First-principles data

HSE06 gives holes in KErS2 (R-3m) a thermoelectric power at 600 K and a carrier density of 1e+18 cm⁻³ of 649 μV K⁻¹, a thermoelectric power at 600 K and a carrier density of 1e+19 cm⁻³ of 451 μV K⁻¹, a thermoelectric power at 600 K and a carrier density of 1e+20 cm⁻³ of 257 μV K⁻¹ and a thermoelectric power at 600 K and a carrier density of 1e+21 cm⁻³ of 92 μV K⁻¹. HSE06+SOC gives holes in SrMg3Si2 (C2/m) a thermoelectric power at 600 K and a carrier density of 1e+18 cm⁻³ of 25 μV K⁻¹, a thermoelectric power at 600 K and a carrier density of 1e+19 cm⁻³ of 25 μV K⁻¹, a thermoelectric power at 600 K and a carrier density of 1e+20 cm⁻³ of 24 μV K⁻¹ and a thermoelectric power at 600 K and a carrier density of 1e+21 cm⁻³ of 13 μV K⁻¹. r2SCAN+SOC gives holes in Ba2ZnTeO6 (R-3m) a thermoelectric power at 600 K and a carrier density of 1e+18 cm⁻³ of 778 μV K⁻¹, a thermoelectric power at 600 K and a carrier density of 1e+19 cm⁻³ of 579 μV K⁻¹, a thermoelectric power at 600 K and a carrier density of 1e+20 cm⁻³ of 381 μV K⁻¹ and a thermoelectric power at 600 K and a carrier density of 1e+21 cm⁻³ of 182 μV K⁻¹. r2SCAN+SOC predicts that holes in K2P3 (Fmmm) (remark: The undoped crystal's own electrons and holes change the coefficient by 10 μV/K or more up to 10¹⁸ per cm³ at 900 K, and the second set's often at heavier doping and lower temperature too. Those values hang on the gap, and on giving electrons and holes the same relaxation time. r2SCAN usually makes a gap too narrow. HSE06 gives these bands a gap of 1.28 eV) has a thermoelectric power at 600 K and a carrier density of 1e+18 cm⁻³ of 574 μV K⁻¹, a thermoelectric power at 600 K and a carrier density of 1e+19 cm⁻³ of 377 μV K⁻¹, a thermoelectric power at 600 K and a carrier density of 1e+20 cm⁻³ of 192 μV K⁻¹ and a thermoelectric power at 600 K and a carrier density of 1e+21 cm⁻³ of 56 μV K⁻¹. r2SCAN+SOC gives conduction-band electrons in Ag3P11 (Cm) (remark: The undoped crystal's own electrons and holes change the coefficient by 10 μV/K or more up to 10¹⁸ per cm³ at 900 K, and the second set's often at heavier doping and lower temperature too. Those values hang on the gap, and on giving electrons and holes the same relaxation time. r2SCAN usually makes a gap too narrow. HSE06 gives these bands a gap of 1.44 eV) a thermoelectric power at 600 K and a carrier density of 1e+18 cm⁻³ of -654 μV K⁻¹, a thermoelectric power at 600 K and a carrier density of 1e+19 cm⁻³ of -456 μV K⁻¹, a thermoelectric power at 600 K and a carrier density of 1e+20 cm⁻³ of -262 μV K⁻¹ and a thermoelectric power at 600 K and a carrier density of 1e+21 cm⁻³ of -92 μV K⁻¹. HSE06+SOC gives conduction-band electrons in Mg2InTaO6 (R3) a thermoelectric power at 600 K and a carrier density of 1e+18 cm⁻³ of -697 μV K⁻¹, a thermoelectric power at 600 K and a carrier density of 1e+19 cm⁻³ of -499 μV K⁻¹, a thermoelectric power at 600 K and a carrier density of 1e+20 cm⁻³ of -303 μV K⁻¹ and a thermoelectric power at 600 K and a carrier density of 1e+21 cm⁻³ of -129 μV K⁻¹. r2SCAN+SOC gives holes in ordered Zr0.5Ti0.5Se2 (P2/m) (remark: The undoped crystal's own electrons and holes change the coefficient by 10 μV/K or more up to 10¹⁹ per cm³ at 300 K, up to 10²⁰ at 600 K and up to 10²⁰ at 900 K, and the second set's often at heavier doping and lower temperature too. Those values hang on the overlap, and on giving electrons and holes the same relaxation time. r2SCAN can close a real gap. HSE06 gives these bands a gap of 0.23 eV) a thermoelectric power at 600 K and a carrier density of 1e+18 cm⁻³ of 23 μV K⁻¹, a thermoelectric power at 600 K and a carrier density of 1e+19 cm⁻³ of 29 μV K⁻¹, a thermoelectric power at 600 K and a carrier density of 1e+20 cm⁻³ of 79 μV K⁻¹ and a thermoelectric power at 600 K and a carrier density of 1e+21 cm⁻³ of 56 μV K⁻¹. r2SCAN+SOC predicts that conduction-band electrons in ZnAl4As4Se (R3m) has a thermoelectric power at 600 K and a carrier density of 1e+18 cm⁻³ of -564 μV K⁻¹, a thermoelectric power at 600 K and a carrier density of 1e+19 cm⁻³ of -367 μV K⁻¹, a thermoelectric power at 600 K and a carrier density of 1e+20 cm⁻³ of -181 μV K⁻¹ and a thermoelectric power at 600 K and a carrier density of 1e+21 cm⁻³ of -49 μV K⁻¹. r2SCAN+SOC predicts that electrons in hexagonal Sb2Te (P-3m1) (remark: The undoped crystal's own electrons and holes change the coefficient by 10 μV/K or more up to 10¹⁹ per cm³ at 300 K, up to 10²⁰ at 600 K and up to 10²⁰ at 900 K, and the second set's often at heavier doping and lower temperature too. Those values, of which some even have their sign reversed, hang on the gap, and on giving electrons and holes the same relaxation time. r2SCAN usually makes a gap too narrow) has a thermoelectric power at 600 K and a carrier density of 1e+18 cm⁻³ of 11 μV K⁻¹, a thermoelectric power at 600 K and a carrier density of 1e+19 cm⁻³ of -12 μV K⁻¹, a thermoelectric power at 600 K and a carrier density of 1e+20 cm⁻³ of -150 μV K⁻¹ and a thermoelectric power at 600 K and a carrier density of 1e+21 cm⁻³ of -78 μV K⁻¹. r2SCAN+SOC predicts that holes in Sr6Te3SeS2 (C2/m) has a thermoelectric power at 600 K and a carrier density of 1e+18 cm⁻³ of 520 μV K⁻¹, a thermoelectric power at 600 K and a carrier density of 1e+19 cm⁻³ of 325 μV K⁻¹, a thermoelectric power at 600 K and a carrier density of 1e+20 cm⁻³ of 157 μV K⁻¹ and a thermoelectric power at 600 K and a carrier density of 1e+21 cm⁻³ of 68 μV K⁻¹. r2SCAN+SOC gives conduction-band electrons in osmium disilicide (C2/m) (remark: The undoped crystal's own electrons and holes change the coefficient by 10 μV/K or more up to 10²⁰ per cm³ at 300 K, up to 10²⁰ at 600 K and up to 10²¹ at 900 K, and the second set's often at heavier doping and lower temperature too. Those values, of which some even have their sign reversed, hang on the overlap, and on giving electrons and holes the same relaxation time. HSE06 gives these bands a gap of 0.24 eV) a thermoelectric power at 600 K and a carrier density of 1e+18 cm⁻³ of 42 μV K⁻¹, a thermoelectric power at 600 K and a carrier density of 1e+19 cm⁻³ of 41 μV K⁻¹, a thermoelectric power at 600 K and a carrier density of 1e+20 cm⁻³ of 24 μV K⁻¹ and a thermoelectric power at 600 K and a carrier density of 1e+21 cm⁻³ of -62 μV K⁻¹. HSE06+SOC gives conduction-band electrons in Ta3Sb (Pm-3n) a thermoelectric power at 600 K and a carrier density of 1e+18 cm⁻³ of 5 μV K⁻¹, a thermoelectric power at 600 K and a carrier density of 1e+19 cm⁻³ of 5 μV K⁻¹, a thermoelectric power at 600 K and a carrier density of 1e+20 cm⁻³ of 0 μV K⁻¹ and a thermoelectric power at 600 K and a carrier density of 1e+21 cm⁻³ of -34 μV K⁻¹.